r²SCAN predicts that Cr_{i} in zinc blende GaAs (in the lowest form on its migration path) (remark: this method missed its lab check) has an elastic dipole P at charge +1, Fermi level at the valence band maximum, with P_ij = P δ_ij (positive for expansion of the host) of 6.3 eV.